CY3 [R-3m, rhombohedral], (0001) facet by r2SCAN+D4 → surface energy per unit area 0.89 J/m²
Ge8V11 [Pnma, orthorhombic], (100) facet by PET-MAD, on structures that it relaxed and DFT didn't (remark: on (100), with the saddle 1.08 eV below the gas) → MLIP activation barrier E_a for H2S dissociation from the gas phase at MLIP-optimized geometries 0.00 eV
Ir2YZr3 [Fd-3m, cubic] by DFT (r2SCAN) → formation enthalpy -0.62 eV atom⁻¹
Bi2O2(SO4) [C2/c] by DFT (r2SCAN) → shear modulus G 40 GPa, modulus of elasticity in tension 106 GPa
Al4Co5Si [P4/mmm, tetragonal], (105) facet by DFT (r2SCAN) → surface energy per unit area 2.15 J/m²
Fe4K2O7 [P-31m, trigonal] by r2SCAN+U → largest local moment 3.98 μB, magnetization 0.00 T, ferromagnetic stabilization energy relative to the lowest competing magnetic order -269 meV per magnetic atom
Hf3Ni2Zr2 [C2/m, monoclinic] by DFT (r2SCAN) → shear modulus G 45 GPa, modulus of elasticity in tension 119 GPa
IrSbSc [F-43m, cubic] by r2SCAN+rVV10 → calculated E_g 0.00 eV
CuNi2O4 [P-1, triclinic] by DFT (r2SCAN) → mass loss as O2 in the first decomposition step 2.3 %
CuHgInTe3 [Cc, monoclinic] by r2SCAN+rVV10 → atomic volume 31.3 A^3/atom
HfZr3BN3 [Pm-3m], (100) surface by DFT (r2SCAN) → surface energy per unit area 1.55 J/m²
double perovskite Ba2MnWO6 [Fm-3m] by r2SCANh → net spin moment 0.00 μB per atom
Re4Ti5Zn [R-3m, rhombohedral] by DFT (r2SCAN) → net spin moment 0.00 μB per atom
RhSnTb [P-62m, hexagonal], (11-21) facet by RPBE → energy of hydrogen adsorption with the revised Perdew–Burke–Ernzerhof (RPBE) functional -0.359 eV, *CO adsorption energy ΔE from RPBE -1.49 eV, ΔE_H* − ΔE_CO* from RPBE 1.13 eV
Nb5Ni4P4 [I4/m, tetragonal], face: (0 0 1), rich: P by DFT (r2SCAN) → γ_(001) (most stable termination, P-rich limit) 1.82 J/m², WF of the (001) termination with the lowest surface energy at the P-rich chemical potential limit 4.82 eV
GaSi16Zr15 [C2, monoclinic] by DFT-LDA → shear modulus G 79 GPa, modulus of elasticity in tension 201 GPa